Crystal	Symmetry	Case	Theory	Remark	Energy of formation [eV]
Y2AuCu4Ga3	P-4m2	neutral Ga vacancy (5-fold site), 30-atom cell, from the pure elements	r²SCAN+SOC	doubtful: it includes the strain energy of another functional's geometry	1.50
ScGaAlN$_{3}$	No. 36	neutral interstitial H atom (H$_{\mathrm{i}}$), relative to the pure elements, supercell of 24 atoms	DFT-LDA	doubtful: it includes the strain energy of another functional's geometry	1.31